{"compound": "amorphous InGaZnO4 generated with a cooling rate of 270 K/ps", "system": "O atom (bonded to 2 In and 1 Zn at 1.94 to 2.17 Å), defect-free, melt-quenched sample 8", "method": "r2SCAN with semicore states", "remark": "such values missed their lab check; a learned potential made the glass", "¹⁷O quadrupole coupling C_Q (eQV_zz/h) [MHz]": 4.19}
{"compound": "non-crystalline In–Ga–Zn oxide with [In]:[Ga]:[Zn] = 2:3:1", "system": "O atom (bonded to 2 Ga and 1 Zn; 3.34 Å from the defect) at an O vacancy holding one H (charge +1; as H on metal; the missing O was bonded to 1 In, 2 Ga and 1 Zn; nearest metals Ga at 2.0 Å, Ga at 2.2 Å, Zn at 2.2 Å, In at 2.6 Å and Ga at 2.9 Å)", "method": "HSE06 on r2SCAN geometries", "remark": "such values missed their lab check; a learned potential made the glass; includes a lasting rearrangement of the glass", "¹⁷O quadrupole coupling C_Q (eQV_zz/h) [MHz]": 5.22}